Formula, System, Theory, Remark, Result
Si(100) 2×1 with both atoms of every dimer bearing one Cl, "etch step Cl2(g) → Cl (held as an anion, near the surface but with no covalent bond to it) + Cl (on a further Si and a further Si), with the surface's Si-Si parted (the first reaction of Cl2 near the Si-Si back bond of (*Si)SiCl3; once the site has reacted with 2 Cl2; Ge in place of one of the site's Si neighbours), A = 1.18 nm² per surface cell", RPBE//r²SCAN+rVV10, r2SCAN+rVV10 missed its lab check on barriers; a higher saddle may lie on the way; another bond may react more easily; includes the strain of a crowded layer, "energy barrier from the adsorbed state 1.56 eV; apparent activation barrier relative to the separated reactants 1.70 eV; energy barrier for the back reaction 0.25 eV; overall barrier height, max(Ej − Ei) for state j after state i 1.70 eV"
α-cristobalite SiO2(101) terminated by 4.9 non-geminal single silanol groups per nm², "reaction O-Si(nPr)Cl2* + H → O-SiCl2* + C3H8 (ligand's removal by a hydrogen atom; following O-H* + Si(nPr)Cl3 → O-Si(nPr)Cl2* + HCl; the grafted Si is bonded to one O of the surface), lateral cell area of 1.63 nm²", ωB97M-V//r²SCAN+rVV10 with a CCSD(T) cluster correction, not checked against measurements, "energy barrier measured from the adsorbed state 1.26 eV; relative energy of the transition state (zero = separated reactants) 1.34 eV; barrier for the back reaction out of an intermediate 1.93 eV; overall barrier height, largest energy difference between any state and a later, higher one, counting desorption 1.34 eV"